Calculated properties

At the DFT-PBEsol level, trigonal W3NbC2Si2 (P3m1, no. 156) (remark: without LO-TO splitting) shows a highest-frequency Γ mode without LO–TO splitting of 631 cm-1. At the SevenNet-l3i5 (machine-learned potential) level, Na2Au2SnPbO4 (C2) (remark: doubtful: it relaxed to a cell whose proportions differ from the given one's by over 8%; without LO-TO splitting) shows a highest-frequency Γ mode without LO–TO splitting of 511 cm-1. According to MACE-MPA-0 (machine-learned potential), trigonal tin germanide (SnGe) (P-3m1, no. 164) (at a pressure of 4 GPa) (remark: without LO-TO splitting) has a highest-frequency Γ mode without LO–TO splitting of 244 cm-1. According to PET-OMat-S+D3(BJ) (machine-learned potential), rhombohedral cesium bismuth telluride (CsBiTe2) (R3m, no. 160) (remark: without LO-TO splitting) has a highest-frequency Γ mode without LO–TO splitting of 129 cm-1. According to DFT-PBEsol, Cs2Cd2F4BrCl (I4mm) (on the lattice of Rb2Cd2F4BrCl) (remark: without LO-TO splitting) has a highest-frequency Γ mode without LO–TO splitting of 435 cm-1. At the DFT-PBEsol level, rhombohedral InBP2 (R3m, no. 160) (remark: without LO-TO splitting) shows a highest-frequency Γ mode without LO–TO splitting of 719 cm-1. At the SevenNet-l3i5 (machine-learned potential) level, LuBiO4 (C2/c) (on the lattice of ScBiO4) (remark: without LO-TO splitting) shows a highest-frequency Γ mode without LO–TO splitting of 622 cm-1. At the DFT-PBEsol level, Zr3Ga (Pm-3n) (remark: without LO-TO splitting) shows a highest-frequency Γ mode without LO–TO splitting of 249 cm-1. According to PET-MAD-S 1.6 (machine-learned potential), ZnInAlO4 (Imma) (remark: without LO-TO splitting) has a highest-frequency Γ mode without LO–TO splitting of 668 cm-1. According to DFT (r2SCAN), orthorhombic Ni-In-Sn compound NiInSn (Ima2, no. 46) (remark: without LO-TO splitting) has a highest-frequency Γ mode without LO–TO splitting of 194 cm-1. According to DFT-PBEsol, monoclinic copper cadmium indium selenide (CuCd2InSe4) (Cm, no. 8) ((010)-plane biaxial strain: +2%) (remark: without LO-TO splitting) has a highest-frequency Γ mode without LO–TO splitting of 197 cm-1. According to PET-OMat-S (machine-learned potential), Cu2CdI4 (P-42m) (remark: without LO-TO splitting) has a highest-frequency Γ mode without LO–TO splitting of 135 cm-1. At the DFT (r2SCAN) level, half-Heusler TiCoAs (F-43m, no. 216) (remark: without LO-TO splitting) shows a highest-frequency Γ mode without LO–TO splitting of 291 cm-1. According to PET-OMat-S (machine-learned potential), CaC2N2Se2 (C2/c) (+2.4% uniaxial strain along [010]) (remark: without LO-TO splitting) has a highest-frequency Γ mode without LO–TO splitting of 2058 cm-1. At the DFT (r2SCAN) level, tetragonal Sr2ScSbO6 (I4/m, no. 87) ((110)-plane biaxial strain: +1.6%) (remark: without LO-TO splitting) shows a highest-frequency Γ mode without LO–TO splitting of 765 cm-1. At the PET-MAD-S 1.6+D3(BJ) (machine-learned potential) level, rhombohedral strontium gallium hydride (SrGa2H6) (R3m, no. 160) (remark: without LO-TO splitting) shows a highest-frequency Γ mode without LO–TO splitting of 1888 cm-1.